Computed values

interstitial O near the monoclinic ZrO<sub>2</sub>(001)/amorphous SiO<sub>2</sub> interface, 2.4 Å into the monoclinic ZrO2 from interface 1, bonded to 1 O at charge +2, bonded to 1 Si + 1 Zr at charge -2 by HISS (remark: one site in one model; a metastable level in HSE06; the defect moves or rebonds away from this site; the same calculation in HSE06 missed its lab check) -> transition level above valence band of monoclinic ZrO2 (+1/0) 1.66 eV, transition level above valence band of monoclinic ZrO2 (0/-1) 3.05 eV, transition level above valence band of monoclinic ZrO2 (-1/-2) 2.49 eV